When the ligand transfer O* + NbF5 → O-NbF4* + F*, which hands F to a top Si atom (originally bonded to 4 O) on amorphous SiO2 with 1.4 free OH per nm² (1.45 nm² cell) is calculated with r2SCAN+rVV10 (remark: one patch of a glass that a learned potential made; the site is in a strained three-membered ring; the surface is metastable, as it has a lower form), the d(F–Si) of the new bond in the product is 1.56 angstrom and the d(Nb–O) of the new bond in the product is 1.92 angstrom.